Q: What does HSE give for TaMo2AlB8 (space group P6/mmm) (remark: doubtful: it includes the strain energy of another functional's geometry)?
A: The formation energy is -0.35 eV per atom.

Task: estimate the GGA-PBEsol result for CaAgI2Br (space group C2).
Answer: formation energy -1.26 eV per atom